Calculated properties

Formula, Symmetry, System, Functional, Surface energy [J/m2]
FrInO2, I-42d, "(110) surface, 20.2 Å film", DFT (PBEsol), 0.70